amorphous TiO2 with 4.1 OH per nm², reaction OH* + EtOH → OEt* + H2O (EtOH = ethanol), 1.46 nm² cell, gas at 10 Pa
functional: transition-state theory on ωB97M-V//r2SCAN+rVV10
remark: r2SCAN+rVV10 missed its lab check on sticking probabilities; a lower path may exist; one patch of a glass that a learned potential made; the saddle may be that of another motion
log10 of the net turnover frequency in s⁻¹ at 150 °C, neglecting competing reactions: 1.3
log10 of the net turnover frequency in s⁻¹ at 250 °C, neglecting competing reactions: 1.9
log10 of the net turnover frequency in s⁻¹ at 350 °C, neglecting competing reactions: 2.2
log10 of the net turnover frequency in s⁻¹ at 450 °C, neglecting competing reactions: 2.3

Ru(0001) (clean surface), reaction Hf(NMe2)4 → C8H23HfN4* + H* (by C-H scission; Hf(NMe2)4 = tetrakis(dimethylamido)hafnium) at a full inhibitor layer of iodoethane (bound by EtI → C2H4* + I* + ½ H2; 2.5 per nm²), less one molecule per cell,, 1.57 nm² cell, gas at 10 Pa
functional: transition-state theory on r2SCAN+rVV10
remark: not checked against measurements; assumes that the H is carried off; no path to this product was searched; the inhibitors move aside, over an unknown barrier; with estimated vibrations
log10 of the net turnover frequency in s⁻¹ at 150 °C, neglecting competing reactions: 3.4
log10 of the net turnover frequency in s⁻¹ at 250 °C, neglecting competing reactions: 1.5
log10 of the net turnover frequency in s⁻¹ at 350 °C, neglecting competing reactions: 0.2

W(110) (clean surface), reaction Hf(NMe2)4 → C8H23HfN4* + H* (by C-H scission; Hf(NMe2)4 = tetrakis(dimethylamido)hafnium) at a full inhibitor layer of chlorotrimethylsilane (bound by SiMe3Cl → SiC3H9* + Cl*; 2.0 per nm²), less one molecule per cell,, 1.48 nm² cell, gas at 10 Pa
functional: transition-state theory on r2SCAN+rVV10
remark: not checked against measurements; an unconfirmed saddle; assumes that the H is carried off; the inhibitors move aside, over an unknown barrier; with estimated vibrations
log10 of the net turnover frequency in s⁻¹ at 150 °C, neglecting competing reactions: 4.1
log10 of the net turnover frequency in s⁻¹ at 250 °C, neglecting competing reactions: 4.1
log10 of the net turnover frequency in s⁻¹ at 350 °C, neglecting competing reactions: 4.0

hydroxylated monoclinic ZrO2(-111), with 4.5 bridging OH per nm², reaction OH* + AcOH → OAc* + H2O (AcOH = acetic acid), 1.33 nm² cell, gas at 10 Pa
functional: transition-state theory on optB88-vdW//r2SCAN+rVV10
remark: r2SCAN+rVV10 missed its lab check on sticking probabilities; an upper limit; includes a rearrangement of the surface; no saddle was found; the product isn't quite the equation's
log10 of the net turnover frequency in s⁻¹ at 150 °C, neglecting competing reactions: 4.5
log10 of the net turnover frequency in s⁻¹ at 250 °C, neglecting competing reactions: 4.5
log10 of the net turnover frequency in s⁻¹ at 350 °C, neglecting competing reactions: 4.4
log10 of the net turnover frequency in s⁻¹ at 450 °C, neglecting competing reactions: 4.4

SiOCH, modeled as methylated amorphous SiO<sub>2</sub> with 2.8 Si-CH<sub>3</sub> and 1.4 OH per nm², reaction O-[C3H9Si]* + Ru(acac)2(CO)2 → O-Ru(acac)(CO)2* + [C3H9Si]acac (Ru(acac)2(CO)2 = bis(acetylacetonato)dicarbonylruthenium) at a full inhibitor layer of (dimethylamino)trimethylsilane (bound by SiMe3(NMe2) + H* → SiC3H9* + C2H7N; 0.7 per nm²), 1.45 nm² cell, gas at 10 Pa
functional: transition-state theory on ωB97M-V//r2SCAN+rVV10
remark: not checked against measurements; one patch of a glass that a learned potential made; the slab may have a lower form; with estimated vibrations
log10 of the net turnover frequency in s⁻¹ at 150 °C, neglecting competing reactions: -29.2
log10 of the net turnover frequency in s⁻¹ at 250 °C, neglecting competing reactions: -24.2
log10 of the net turnover frequency in s⁻¹ at 350 °C, neglecting competing reactions: -20.8

amorphous Si<sub>3</sub>N<sub>4</sub> with surface densities of 4.3 NH<sub>2</sub> and 4.3 NH per nm², reaction N-H* + Ru(EtCp)2 → N-Ru(EtCp)* + EtCpH (Ru(EtCp)2 = bis(ethylcyclopentadienyl)ruthenium) at a full inhibitor layer of CF3COOH (bound by CF3COOH + NH2* → C2O2F3* + NH3; 3.4 per nm²), less one molecule per cell,, 1.16 nm² cell, gas at 10 Pa
functional: transition-state theory on optB88-vdW//r2SCAN+rVV10
remark: not checked against measurements; its edge-sharing tetrahedra may be unusually reactive; one patch of a glass that a learned potential made; the slab has a lower form; with estimated vibrations
log10 of the net turnover frequency in s⁻¹ at 150 °C, neglecting competing reactions: -22.1
log10 of the net turnover frequency in s⁻¹ at 250 °C, neglecting competing reactions: -18.1
log10 of the net turnover frequency in s⁻¹ at 350 °C, neglecting competing reactions: -15.4

amorphous HfO<sub>2</sub> surface with an OH density of 6.7 nm⁻², reaction C3H7O* + H* → iPrOH at a full inhibitor layer of isopropanol (bound by iPrOH + OH* → C3H7O* + H2O; 5.0 per nm²), 1.19 nm² cell
functional: transition-state theory on ωB97M-V//r2SCAN+rVV10
remark: r2SCAN+rVV10 missed its lab check on layers' densities and losses; one patch of a glass that a learned potential made; the loss may only thin the layer
log10 of the net turnover frequency in s⁻¹ at 150 °C, neglecting competing reactions: 4.1
log10 of the net turnover frequency in s⁻¹ at 250 °C, neglecting competing reactions: 6.8
log10 of the net turnover frequency in s⁻¹ at 350 °C, neglecting competing reactions: 8.4
log10 of the net turnover frequency in s⁻¹ at 450 °C, neglecting competing reactions: 9.3

clean TiN(100), reaction [C4H10O3P]* + Mo(PhEt)2 → [C4H10O3P]Mo(PhEt)* + PhEt (Mo(PhEt)2 = bis(ethylbenzene)molybdenum) at a full inhibitor layer of butylphosphonic acid (bound by BuPO3H2 → PC4H10O3* + ½ H2; 5.6 per nm²), 1.78 nm² cell, gas at 10 Pa
functional: transition-state theory on optB88-vdW//r2SCAN+rVV10
remark: not checked against measurements; from a constrained structure, not a true saddle; the final products' energy is unknown; with estimated vibrations
log10 of the net turnover frequency in s⁻¹ at 150 °C, neglecting competing reactions: -96.7
log10 of the net turnover frequency in s⁻¹ at 250 °C, neglecting competing reactions: -78.6
log10 of the net turnover frequency in s⁻¹ at 350 °C, neglecting competing reactions: -66.3

bare Mo(110), reaction MoO2Cl2 → MoO2Cl* + Cl* at a full inhibitor layer of acetic acid (bound by AcOH → C2H3O* + O* + ½ H2; 3.9 per nm²), 1.54 nm² cell, gas at 10 Pa
functional: transition-state theory on optB88-vdW//r2SCAN+rVV10
remark: not checked against measurements; the product can fall back, so it assumes a further step that takes 1 s; with estimated vibrations
log10 of the net turnover frequency in s⁻¹ at 250 °C, neglecting competing reactions: -6.5
log10 of the net turnover frequency in s⁻¹ at 400 °C, neglecting competing reactions: -5.8
log10 of the net turnover frequency in s⁻¹ at 550 °C, neglecting competing reactions: -7.3

amorphous Al<sub>2</sub>O<sub>3</sub> surface with an OH density of 7.2 nm⁻², reaction O-H* + AlMe2(OiPr) → O-AlMe(OiPr)* + CH4 (AlMe2(OiPr) = isopropoxodimethylaluminium) at a full inhibitor layer of acetylacetone (enol) (bound by Hacac + OH* → C5H7O2* + H2O; 3.6 per nm²), less one molecule per cell,, 1.11 nm² cell, gas at 10 Pa
functional: transition-state theory on r2SCAN+rVV10
remark: not checked against measurements; one patch of a glass that a learned potential made; the slab has a lower form; with estimated vibrations
log10 of the net turnover frequency in s⁻¹ at 150 °C, neglecting competing reactions: 2.3
log10 of the net turnover frequency in s⁻¹ at 250 °C, neglecting competing reactions: 1.4
log10 of the net turnover frequency in s⁻¹ at 350 °C, neglecting competing reactions: 0.8

amorphous MoO<sub>3</sub> with an OH density of 4.1 nm⁻², as a model of native Mo oxide, reaction Ru(dmbd)(CO)3 → C9H9O3Ru* + H* (by C-H scission; Ru(dmbd)(CO)3 = tricarbonyl(2,3-dimethylbutadiene)ruthenium), 1.46 nm² cell, gas at 10 Pa
functional: transition-state theory on rev-vdW-DF2//r2SCAN+rVV10
remark: this method missed its lab check on sticking probabilities; a by-product's leaving isn't counted; an electron probably moves on adsorption; from a constrained structure, not a true saddle; one patch of a glass that a learned potential made; the product can fall back, so it assumes a further step that takes 1 s; with estimated vibrations
log10 of the net turnover frequency in s⁻¹ at 150 °C, neglecting competing reactions: -10.5
log10 of the net turnover frequency in s⁻¹ at 250 °C, neglecting competing reactions: -11.3
log10 of the net turnover frequency in s⁻¹ at 350 °C, neglecting competing reactions: -11.8
log10 of the net turnover frequency in s⁻¹ at 450 °C, neglecting competing reactions: -12.2

Si(100) (2×1) reconstructed surface with every dimer atom capped by one H, reaction SiH3(NSi2H6) → SiH3* + NSi2H6* (opening one of the surface's Si-Si bonds), 1.18 nm² cell, gas at 10 Pa
functional: transition-state theory on rev-vdW-DF2//r2SCAN+rVV10
remark: this method missed its lab check on sticking probabilities; the product can fall back, so it assumes a further step that takes 1 s; with estimated vibrations
log10 of the net turnover frequency in s⁻¹ at 150 °C, neglecting competing reactions: -18.5
log10 of the net turnover frequency in s⁻¹ at 250 °C, neglecting competing reactions: -15.3
log10 of the net turnover frequency in s⁻¹ at 350 °C, neglecting competing reactions: -14.4
log10 of the net turnover frequency in s⁻¹ at 450 °C, neglecting competing reactions: -14.4